DFT results

Q³ α-cristobalite SiO₂(101) surface (4.9 SiOH nm⁻²), band of the C-H stretch of CH bonded to two C and Ru (mixed with the antisymmetric C-H stretch of CH3 bonded to C; one mode per cell) at the reacting site after the step O-H* + Ru(EtCp)(dmpd) → O-Ru(dmpd)* + EtCpH (dmpd = 2,4-dimethylpentadienyl), simulation cell of 1.6 nm² by GGA-PBEsol (remark: not checked against measurements; the product may have lower forms; rough, from few k-points) -> infrared intensity per cell, sum of the two in-plane polarizations 7.9 km/mol
otherwise hydrogen-terminated Si(110) surface, band of the bend of SiH bonded to Ge and two Si (2 modes per cell) beside the reacting site before the step B2H6(g) → BH3* + BH3(g) (at two bonded surface atoms (bare Ge and bare Ge)), simulation cell of 1.3 nm² by r²SCAN+rVV10 (remark: not checked against measurements) -> infrared band strength per cell for out-of-plane polarisation 1.3 km/mol
β-Si₃N₄(0001) (NH₂: 6.0 nm⁻², NH: 6.0 nm⁻²), band of the rock of NH2 bonded to Si (5 modes per cell) at the reacting site before the step N-H* + Hf(NMe2)4 → N-Hf(NMe2)3* + HNMe2, simulation cell of 1.5 nm² by GGA-PBEsol (remark: not checked against measurements; rough, from few k-points) -> infrared intensity per cell, sum of the two in-plane polarizations 720 km/mol
aminated monoclinic HfO2(001), with 3.8 bridging NH2 and 3.8 bridging OH per nm², band of the bend of OH bonded to two Hf (the lower in wavenumber of 2 such; one mode per cell) at the reacting site before the step N-H* + SiMe3(NMe2) → N-SiMe3* + HNMe2, 1.1 nm² cell by GGA-PBEsol (remark: not checked against measurements) -> infrared band strength per cell for out-of-plane polarisation 10 km/mol
a-InGaZnO₄ terminated by OH at an areal density of 6.9 nm⁻², band of the O-H stretch of hydrogen-bonded OH bonded to Ga and In (the higher in wavenumber of 2 such; one mode per cell) at the reacting site before the step O-SiH2(NEt2)* + H2O → O-SiH2(OH)* + HNEt2 (earlier: SiH2(NEt2)2 binds at O-H and loses NEt2 as HNEt2), simulation cell of 1.2 nm² by GGA-PBEsol (remark: not checked against measurements; one small patch, and a learned potential made the glass; rough, from few k-points) -> infrared intensity per cell, sum of the two in-plane polarizations 2000 km/mol